Simulation summary

[DFT-LDA] TiSnAg2S4(110) surface [Pmn21], 10.5 Å thick layer: ionisation energy = 5.70 eV